- zinc blende Si0.5Ge0.5, Mn-for-Si substitution, an ordered alloy, charge -1, spin 2, about Cs symmetry, nucleus: Ge with 3 Si at 2.37 to 2.39 Å and 1 Mn at 2.52 Å, 2.52 Å from the atom with the most spin: HSE (remark: may be spin-contaminated; the isotropic part lacks core polarization) principal HFCC A(⁷³Ge), smallest in magnitude 11.6 MHz, intermediate-magnitude principal value of the ⁷³Ge hyperfine tensor 11.7 MHz, ⁷³Ge principal hyperfine coupling constant (largest in magnitude) 22.0 MHz
- Ge-I, interstitial C, at the measured lattice, charge +1, spin 1/2, about C2v symmetry, nucleus: Ge with 1 C at 1.95 Å and 3 Ge at 2.43 to 2.55 Å, 1.95 Å from the atom with the most spin, mean of 2 alike: HSE (remark: the isotropic part lacks core polarization) principal HFCC A(⁷³Ge), smallest in magnitude 9.43 MHz, intermediate-magnitude principal value of the ⁷³Ge hyperfine tensor 10.4 MHz, ⁷³Ge principal hyperfine coupling constant (largest in magnitude) 11.4 MHz
- α-quartz SiO2 (space group P3221, trigonal), Ge-S pair (Ge_{Si}–S_{O}), charge +1, spin 1/2, about C1 symmetry, nucleus: Ge with 3 O at 1.70 to 1.72 Å and 1 S at 2.25 Å, part of the defect, 2.25 Å from the atom with the most spin: HSE (remark: the isotropic part lacks core polarization) principal HFCC A(⁷³Ge), smallest in magnitude 9.75 MHz, intermediate-magnitude principal value of the ⁷³Ge hyperfine tensor 9.92 MHz, ⁷³Ge principal hyperfine coupling constant (largest in magnitude) 11.4 MHz
- alpha-quartz GeO2, F-Y pair (F_{O}–Y_{Ge}), charge +1, spin 1/2, about C1 symmetry, nucleus: Ge with 4 O at 1.71 to 1.77 Å, 4.03 Å from the atom with the most spin: HSE (remark: the isotropic part lacks core polarization) principal HFCC A(⁷³Ge), smallest in magnitude 0.74 MHz, intermediate-magnitude principal value of the ⁷³Ge hyperfine tensor 0.88 MHz, ⁷³Ge principal hyperfine coupling constant (largest in magnitude) 0.95 MHz
- wurtzite GaN (space group P63mc), Ge on Ga's site next to Li on Ga's site, charge +1, spin 1, about C1 symmetry, nucleus: Ge with 4 N at 1.83 to 1.90 Å, part of the defect, 3.87 Å from the atom with the most spin: HSE (remark: the isotropic part lacks core polarization) principal HFCC A(⁷³Ge), smallest in magnitude 0.29 MHz, intermediate-magnitude principal value of the ⁷³Ge hyperfine tensor 0.39 MHz, ⁷³Ge principal hyperfine coupling constant (largest in magnitude) 0.43 MHz
- C-type Y2O3, Ge-Ge pair (Ge_{Y}–Ge_{Y}), charge +1, spin 1/2, on the Y site with 6 O at a mean 2.28 Å and the Y site with 6 O at a mean 2.28 Å, about C1 symmetry, nucleus: Ge with 4 O at 1.77 to 1.81 Å, part of the defect, 3.89 Å from the atom with the most spin: HSE (remark: this charge is never the stable one; the isotropic part lacks core polarization) principal HFCC A(⁷³Ge), smallest in magnitude -0.80 MHz, intermediate-magnitude principal value of the ⁷³Ge hyperfine tensor -0.87 MHz, ⁷³Ge principal hyperfine coupling constant (largest in magnitude) -1.04 MHz